Calculated properties

Ta3GeSi5, (001) film, about 13 Å thick ({0001} on the underlying hexagonal axes), with Ga for the outermost Si | PBEsol | work function φ 4.18 eV